First-principles data

| compound | symmetry | system | theory | remark | result |
|---|---|---|---|---|---|
| scheelite hafnium germanate | - | Ir_Ge center, with 25% iridium | DFT-PBEsol | - | net μ_spin per cell 1 μ_B; maximum site-projected spin moment 0.488 μ_B |
| cryolite-type sodium hexafluoroferrate | - | Mn_Fe center, substitution level 1/4 | DFT (r2SCAN) | - | net μ_spin per cell 19 μ_B; maximum site-projected spin moment 4.168 μ_B |
| Na2Li2IrO4 | C2/m | neutral O vacancy (3-fold site), 27-atom cell | r2SCAN+rVV10 | - | net μ_spin per cell 3 μ_B; maximum site-projected spin moment 0.561 μ_B |
| silicon disulfide (SiS₂) | #14 | Sb_Si center, substitution level 1/12 | rVV10 | - | net μ_spin per cell 1 μ_B; maximum site-projected spin moment 0.189 μ_B |
| bismuth dioxide (BiO₂) | #2 | Ru_Bi center (6-fold site), substitution level 1/12 | rMS-RPBEl | - | net μ_spin per cell 3.003 μ_B; maximum site-projected spin moment 1.863 μ_B |
| InN₈Sc₃Y₄ | #10 | Va_Sc[0] center (site 1 of 2), calculated in a cell of 32 atoms | AM05 | doubtful: the moment doesn't fit the electron count, so bands are partly filled on this k-mesh | net μ_spin per cell 2.162 μ_B; maximum site-projected spin moment 0.199 μ_B |
| Cs2AuAs | Cmcm | neutral As vacancy, 32-atom cell | DFT-PBEsol | doubtful | net μ_spin per cell 0.500 μ_B; maximum site-projected spin moment 0.021 μ_B |
| Mg₂N₂Sr | #99 | Cu_Mg center, with 25% copper | mBJ | - | net μ_spin per cell 1 μ_B; maximum site-projected spin moment 0.454 μ_B |
| YSc7N8 | P4/mmm | C substituting for N (site 3 of 5), 12.5% C | PBE0 | doubtful | net μ_spin per cell 0.250 μ_B; maximum site-projected spin moment 0.185 μ_B |
| NaLiSn2Br6 | R3 | Bi substituting for Sn (site 1 of 2), 1 in 6 | DFT (LDA) | - | net μ_spin per cell 1 μ_B; maximum site-projected spin moment 0.406 μ_B |
| AuPd₂Pt₉ | #123 | Ni_Pt center (site 3 of 4), substitution level 1/36 | r2SCAN+rVV10 | doubtful | net μ_spin per cell 7.772 μ_B |
| Fe₅Si₃ | #193 | Ga_Fe center (15-fold site), substitution level 1/20 | r2SCAN+rVV10 | doubtful | net μ_spin per cell 33.07 μ_B |
| NiSiV | #156 | In_Si center (next to 4 Ni), substitution level 1/12 | DFT-PBEsol | doubtful: the cells may be in different spin or electronic states, so their differences needn't come from the stated change | net μ_spin per cell 1.1 μ_B; maximum site-projected spin moment 0.213 μ_B |
| chalcopyrite CuGaS2 | I-42d | Ta substituting for Ga, 1 in 8 | SOGGA | - | net μ_spin per cell 1.926 μ_B; maximum site-projected spin moment 1.013 μ_B |
| Cu₃FrS₂ | #164 | S_Cu[0] center, calculated in a cell of 36 atoms | r2SCAN+D3(BJ)-ATM | doubtful | net μ_spin per cell 0.484 μ_B; maximum site-projected spin moment 0.073 μ_B |
| BiIO₂Ra | #63 | Te_I center, substitution level 1/8 | AM05 | - | net μ_spin per cell 1 μ_B |
| AlGa₃SSe₃ | #186 | Ge_Al center, substitution level 1/6 | HSE06+D3(BJ) | doubtful | net μ_spin per cell 0.500 μ_B; maximum site-projected spin moment 0.084 μ_B |
| NiAl2O4 | Fd-3m | Ti substituting for Al, 1 in 8 | hybrid DFT (HSE06) | doubtful | net μ_spin per cell 7 μ_B; maximum site-projected spin moment 1.757 μ_B |
| indium nitride (InN) | - | Re_In center, substitution level 1/24 | mTASK | doubtful: the moment doesn't fit the electron count, so bands are partly filled on this k-mesh | net μ_spin per cell 2.25 μ_B; maximum site-projected spin moment 1.606 μ_B |
| magnesium aluminate (MgAl₂O₄) | #141 | Fe_Mg center, substitution level 1/4 | rSCAN | - | net μ_spin per cell 4 μ_B; maximum site-projected spin moment 3.568 μ_B |
| TaMoSe2Te2 | P3m1 | Br substituting for Te (site 1 of 4), 1 in 12 | r2SCAN+rVV10 | doubtful | net μ_spin per cell 4.848 μ_B; maximum site-projected spin moment 0.485 μ_B |
| Cs4BeP2 | R-3m | neutral Cs vacancy (16-fold site), 28-atom cell | mBEEF | doubtful | net μ_spin per cell 0.997 μ_B |
| BrCl₂Rb | #194 | Se_Br center, substitution level 1/8 | DFT (LDA) | - | net μ_spin per cell 1 μ_B; maximum site-projected spin moment 0.347 μ_B |
| Na₂O₆TeTi | #146 | Va_Ti[0] center, calculated in a cell of 40 atoms | DFT (r2SCAN) | - | net μ_spin per cell 4 μ_B; maximum site-projected spin moment 0.691 μ_B |